crystal  symmetry  case  theory  remark  result
gaseous SiOI2  -  name: diiodooxosilicon  B2GP-PLYP-D3(BJ)//ωB97X-D3(BJ)  -  ionisation energy (vertical) 10.34 eV; adiabatic IE 9.96 eV
cubic nickel (Ni)  Fm3̄m, #225  copper-vacancy complex, lowest-energy structure on the migration pathway  RPBE  a rival form or path lies close; this method missed its lab check  algebraically smallest eigenvalue of Pij, the elastic dipole tensor (positive if the crystal expands) -3.4 eV; median of the three elastic dipole tensor eigenvalues (positive when the crystal tends to expand) -3.0 eV; elastic dipole tensor, max. principal value (> 0 for expansion) -2.8 eV
amorphous InGaZnO4 (cooled at 3 K/ps)  -  Zn atom (bonded to 5 O; 3.84 Å from the defect) at an O vacancy holding one H (charge +1; as H on metal; the missing O was bonded to 1 In, 1 Ga and 2 Zn; nearest metals Zn at 1.7 Å, Zn at 1.8 Å, Ga at 2.1 Å, In at 3.0 Å and Zn at 3.2 Å)  HSE06 on r2SCAN geometries  such values missed their lab check; a learned potential made the glass; includes a lasting rearrangement of the glass  zinc-67 quadrupolar coupling C_Q 12.6 MHz
a single Si adatom on bare Si(100), with buckled dimers (p(2×2))  -  -  transition-state theory on HSE06//r2SCAN+rVV10 with r2SCAN+rVV10's prefactor  the same calculation in r2SCAN+rVV10 missed its lab check on barriers; probably depends on the cell's size  rate constant k_hop(25 °C) per path, easiest direction 0.73 s⁻¹; rate constant k_hop(100 °C) per path, easiest direction 290 s⁻¹; rate constant k_hop(250 °C) per path, easiest direction 270000 s⁻¹; rate constant k_hop(400 °C) per path, easiest direction 1.2e+07 s⁻¹